Calculated properties

Within HSE06 ΔSCF on r²SCAN+rVV10 geometries, a surface O atom (bonded to 2 Al, and to Ta of the adsorbate; level with the adsorbate-free surface's top heavy atom) beside the adsorbed product of the step O-H* + TaCl5 → O-TaCl4* + HCl on surface-hydroxylated (0001) α-Al$_{2}$O$_{3}$ (areal density of bridging OH = 15.3 nm⁻²) (adsorbate coverage of 0.73 per nm²) (remark: its lab check passed, but had no case like this; the product may have lower forms) is found to have a core-level O 1s binding energy (from the vacuum level of the adsorbate-free surface, calibrated to one measured line) of 534.66 eV and a core-level O 1s binding-energy shift (relative to the substrate's own line) of 0.50 eV.

Within PBEsol ΔSCF on r²SCAN+rVV10 geometries, a surface O atom (bonded to Si, and to Si of the adsorbate; level with the adsorbate-free surface's top heavy atom) beside the adsorbed product of the step O-SiH(NMe2)2* + H → O-SiH(NMe2)(NMeCH2)* + H2 (earlier: SiH(NMe2)3 binds at O-H and loses NMe2 as HNMe2) on (101) surface of α-cristobalite SiO$_{2}$ with a single-silanol density of 4.9 nm⁻² (adsorbate coverage of 0.61 per nm²) (remark: its lab check passed, but had no case like this; the product may have lower forms) is found to have a core-level O 1s binding energy (from the vacuum level of the adsorbate-free surface, calibrated to one measured line) of 537.62 eV and a core-level O 1s binding-energy shift (relative to the substrate's own line) of -0.32 eV.

A surface O atom (bonded to 2 Hf, and to Al of the adsorbate; 1.6 Å below the adsorbate-free surface's top heavy atom) beside intact adsorbed AlCl3 on non-crystalline HfO$_{2}$ carrying 6.7 OH per nm² of surface (adsorbate coverage of 0.84 per nm²) was studied in r²SCAN ΔSCF on r²SCAN+rVV10 geometries (remark: its lab check passed, but had no case like this; one small patch, and a learned potential made the glass; a bond of the surface opens), where its core-level O 1s binding energy (from the vacuum level of the adsorbate-free surface, calibrated to one measured line) equals 535.27 eV, its core-level O 1s binding-energy shift (relative to the substrate's own line) equals 0.92 eV, its initial-state part of the O 1s shift (relative to the substrate's own line) equals 0.49 eV and its final-state (screening) part of the O 1s shift (relative to the substrate's own line) equals 0.43 eV.

A surface O atom (bonded to Ga, and to Si of the adsorbate; 0.6 Å below the adsorbate-free surface's top heavy atom) beside the adsorbed product of the step O-H* + Si(OEt)4 → O-Si(OEt)3* + EtOH on amorphous InGaZnO4 with 6.9 OH per nm² (coverage 0.86 per nm²) was studied in PBEsol ΔSCF on r²SCAN+rVV10 geometries (remark: its lab check passed, but had no case like this; one small patch, and a learned potential made the glass; the surface is metastable, as it has a lower form; the product may have lower forms), where its core-level O 1s binding energy (from the vacuum level of the adsorbate-free surface, calibrated to one measured line) equals 535.87 eV and its core-level O 1s binding-energy shift (relative to the substrate's own line) equals 1.23 eV.